compound; system; functional; remark; result
interface between holmium and α-Ga2O3(11-20); -; r2SCAN with HSE06 band edges; "this method failed its lab check; 4f levels left out"; "electron injection barrier 0.65 eV; hole injection barrier 3.97 eV"
CuPd(110) on potassium chloride (110); -; r2SCAN+rVV10; this method failed a lab check: a work of adhesion's change between two substrates; "work of separation W_sep 0.57 J/m2; work of adhesion (limited to the metal's work of cohesion) 0.57 J/m2; contact angle θ 135 deg"
interface between pentatitanium trisilicide and beryllium telluride (001); -; r²SCAN; -; interfacial energy σ 1.01 J/m2
PdHg(111) on boron subphosphide (10-11); -; r2SCAN+rVV10 with HSE06 band edges; this method failed a lab check: a barrier's change between two metals on one substrate; "electron injection barrier 1.63 eV; hole injection barrier 1.57 eV"
zirconium silicon selenide (001) on cesium sulfide (100); -; r2SCAN+rVV10 with HSE06 band edges; this method failed a lab check: a barrier's change between two metals on one substrate; "electron injection barrier 2.81 eV; hole injection barrier 0.41 eV"
β-AlGaO3/β-AlInxGa1−xO3 (x = 0.25) interface, coherently strained to (010)-oriented β-AlGaO3; -; a dielectric-dependent hybrid+SOC; this method failed a lab check: barrier for holes; valence-band offset (β-AlGaO3 minus β-AlIn0.25Ga0.75O3) 0.061 eV
type-A CoSi2 contact on Si(111), CoSi2(111)∥Si(111), with Ga dopant atoms on interfacial Si sites; 1.95×10¹⁴ per cm²; r²SCAN; "an idealized interface; this method failed its lab check"; "electron injection barrier at the contact 0.40 eV; SBH for holes 0.37 eV"
Se-doped WSi2(110)/Si(111) interface (Se on Si site); 1.95×10¹⁴ per cm²; r²SCAN; "the contact is strongly strained; a lone dopant may differ; an idealized interface; this method failed its lab check"; "E(Si site, interior of Si) − E(main interface site) 1.85 eV; energy change on moving the impurity from the main interface site to a substitutional site in the third atomic layer of Si 1.29 eV; energy difference ΔE (substitutional site in the 2nd Si atomic plane minus main interfacial site) 0.00 eV; relative energy when substituting for Si in the first Si atomic layer (main interface site = 0) 0.45 eV; relative energy (Si site in bulk-like WSi2 vs. main interface site) 3.25 eV"
interface between lead and zinc oxide (000-1); -; r2SCAN with HSE06 band edges; this method failed its lab check; "electron injection barrier 0.30 eV; hole injection barrier 2.20 eV"
interface between Cr3Ge and gallium phosphide (001); -; r²SCAN; -; interfacial energy σ 1.09 J/m2
monolayer tin disulfide contacted by iridium oxide (110); -; r2SCAN+rVV10; -; "Wad (unrelaxed) 0.398 J/m2; monolayer–substrate separation 2.235 Å; contact work function 6.022 eV; vacuum level with the sheet relative to that without it -0.161 eV"
titanium dioxide (101) (I41/amd)/cubic lanthanum aluminate (110) interface; -; r2SCAN+rVV10 with HSE06 band edges; -; "valence-band offset (TiO2 minus LaAlO3) -0.22 eV; conduction-band offset (TiO2 minus LaAlO3) -1.50 eV"
tellurium(10-10)/ferroelectric orthorhombic hafnium oxide (110) interface; -; r2SCAN+rVV10 with HSE06 band edges; -; "valence-band offset (Te minus HfO2) 2.67 eV; conduction-band offset (Te minus HfO2) -2.96 eV"
Ba(110) on Ta2C(0001) (anti-CdI2 structure); -; r2SCAN+rVV10; -; "work of separation W_sep 1.95 J/m2; work of adhesion (limited to the metal's work of cohesion) 0.80 J/m2; contact angle θ 0 deg; equilibrium interfacial distance d0 3.08 Å"
tungsten disilicide (101)/aluminum tetraoxycarbide (010) stack; -; r2SCAN+rVV10; -; "minimum distance across the interface d_min 1.68 Å; interface dipole potential 0.51 eV"
MoB on AlGaAs2(001); -; r2SCAN with HSE06 band edges; this method failed its lab check; "electron injection barrier 1.00 eV; hole injection barrier 0.74 eV"
cubic cadmium selenide (110)/Gd3GaO6(110) interface; -; r2SCAN+rVV10 with HSE06 band edges; 4f levels left out; "valence-band offset (CdSe minus Gd3GaO6) 1.24 eV; conduction-band offset (CdSe minus Gd3GaO6) -2.70 eV"
PrMg(110)/magnesium aluminate (110) stack; -; r2SCAN+rVV10; -; "minimum distance across the interface d_min 1.97 Å; interface dipole potential 0.22 eV"
In0.0625Al0.8125Ga0.125P/aluminum phosphide interface, coherently strained to (110)-oriented GaP; -; HSE06+SOC; -; "conduction-band offset (AlP minus In0.0625Al0.8125Ga0.125P) -0.082 eV; valence-band offset (In0.0625Al0.8125Ga0.125P minus AlP) 0.159 eV; calculated band gap Eg of In0.0625Al0.8125Ga0.125P 2.116 eV; calculated band gap Eg of AlP 2.193 eV"
Pd13Te3(100) on NaMgAs(001); -; r2SCAN+rVV10 with HSE06 band edges; this method failed a lab check: a barrier's change between two metals on one substrate; "electron injection barrier 0.81 eV; hole injection barrier 0.95 eV"
PbI2 on WSeTe; -; r2SCAN+rVV10; -; "interlayer adhesion energy 11.85 meV Å⁻²; interlayer distance d 3.847 Å; interface dipole energy -0.011 eV"
β-Ga2O3/β-(AlxGa1−x)2O3 (x = 0.375) interface, coherently strained to (−201)-oriented β-Al0.5Ga1.5O3; -; a dielectric-dependent hybrid+SOC; this method failed a lab check: barrier for holes; valence-band offset (β-Ga2O3 minus β-Al0.75Ga1.25O3) 0.131 eV
Cl as an interstitial at the interface of TiN(001) on Si(001); 1.35×10¹⁴ per cm²; HSE06; "a lone dopant may differ; an idealized interface; the same calculation in r2SCAN failed its lab check"; "electron injection barrier at the contact 1.00 eV; SBH for holes 0.15 eV"
aluminum phosphide (110)/copper aluminum diselenide (110) interface; -; r2SCAN+rVV10 with dielectric-dependent hybrid r2SCAN band edges; this method missed its lab check; conduction-band offset (AlP minus CuAlSe2) -0.46 eV